Calculated properties

Compound	Symmetry	Theory	Magnetic moment [μB per atom]
Zr6CN	P-31c	r²SCAN	0.00
As4S5	P2_1/m	r2SCAN+D4	0.00